DD-PBE0 on HSE06 geometries run on diamond cubic Si [Fd-3m], Au on Si's site next to interstitial H, charge -1, spin 1/2, about C1 symmetry, nucleus: Si with 4 Si at 2.36 to 2.37 Å, 7.72 Å from the atom with the most spin finished: atomic spin population (Voronoi partitioning) = 0.032 electrons
PBEsol on HSE06 geometries run on alpha-quartz silica [P3_221, trigonal], substitutional As on the Si site next to F in an interstitial position (As_Si–F_i), charge -1, spin 1/2, about C1 symmetry, nucleus: Si with 4 O at 1.60 to 1.63 Å, 3.07 Å from the atom with the most spin (remark: this charge is never the stable one) finished: atomic spin population (Voronoi partitioning) = 0.007 electrons
HSE06 run on monoclinic hafnium oxide [P2_1/c, monoclinic], Ni in an interstitial position (Ni_i), charge -1, spin 1/2, about C1 symmetry, nucleus: Ni with 3 O at 1.94 to 2.14 Å and 5 Hf at 2.56 to 2.71 Å, part of the defect and with the most spin (remark: this charge is never the stable one) finished: atomic spin population (Voronoi partitioning) = 0.663 electrons, s contribution to the site's PAW-sphere spin magnetisation = 0.020 electrons, local p-channel spin population (PAW-sphere projection) = 0.008 electrons, Nd↑ − Nd↓ in the atom's PAW sphere = 0.623 electrons
r²SCAN on HSE06 geometries run on 4H-silicon carbide, carbon divacancy (V_C–V_C), 4H polytype, charge -1, spin 1/2, on the quasi-cubic site of C and the quasi-cubic site of C, about C1 symmetry, nucleus: Si with 2 C at 2.14 to 2.16 Å and 3 Si at 2.33 to 2.45 Å, 3.91 Å from the atom with the most spin finished: atomic spin population (Voronoi partitioning) = 0.026 electrons